Ba2YNpO6 (space group C2/m)
functional: DFT-r2SCAN
largest sphere-integrated spin magnetic moment: 1.82 Bohr magnetons

Na3LaU2Te6 (space group C2/m)
functional: r²SCAN+rVV10
largest sphere-integrated spin magnetic moment: 2.78 Bohr magnetons